Computed values

When triclinic KRb2Sn2Cl8 (P-1) is calculated with DFT-r2SCAN (remark: doubtful: the average over energy may be far from the value at the Fermi level itself, and can even change the other way), the density of states N(E) averaged over approximately E_F ± 0.4 eV is 0.214 states/eV per atom. When tetragonal ScTi3As2 (I4mm) is calculated with MS-PBEl, the density of states N(E) averaged over approximately E_F ± 0.4 eV is 0.779 states/eV per atom. We ran DFT (LDA) on Sc4SbP2S (Cmmm) and found that its density of states N(E) averaged over approximately E_F ± 0.4 eV is 0.307 states/eV per atom. When tetragonal Co2Pd (I4/mmm) is calculated with WC, the density of states N(E) averaged over approximately E_F ± 0.4 eV is 1.017 states/eV per atom, the near-E_F spin polarization is -57.08 % and the maximum local spin moment is 1.780 μB. We ran HISS on La substituting for Sr (11-fold site) in Sr3Sn4Sb (I4/mcm) (1 in 12) and found that its density of states N(E) averaged over approximately E_F ± 0.4 eV is 0.354 states/eV per atom. We ran DFT-PBEsol on Na2MnSnO4 (P2/m) and found that its density of states N(E) averaged over approximately E_F ± 0.4 eV is 0.152 states/eV per atom, its near-E_F spin polarization is 82.91 % and its maximum local spin moment is 4.210 μB. When cubic MgGa12 (Im-3) is calculated with DFT-HSE06, the density of states N(E) averaged over approximately E_F ± 0.4 eV is 0.346 states/eV per atom. We ran DFT-r2SCAN on a neutral N vacancy (site 4 of 5) in In4Ga2N5As (P1) (24-atom cell) and found that its density of states N(E) averaged over approximately E_F ± 0.4 eV is 0.172 states/eV per atom. We ran DFT-r2SCAN on MoPtNi2 (Pnma) and found that its density of states N(E) averaged over approximately E_F ± 0.4 eV is 0.745 states/eV per atom. When Au substituting for Ni in WRu2Ni (P4/mmm) (1 in 8) is calculated with DFT-HSE06, the density of states N(E) averaged over approximately E_F ± 0.4 eV is 0.422 states/eV per atom. We ran vdW-DF-cx on tetragonal SrNi4In2 (I4/mcm) and found that its density of states N(E) averaged over approximately E_F ± 0.4 eV is 0.941 states/eV per atom. When hexagonal Ta2AgAl3 (P6_3/mmc) is calculated with DFT-PBEsol, the density of states N(E) averaged over approximately E_F ± 0.4 eV is 0.300 states/eV per atom.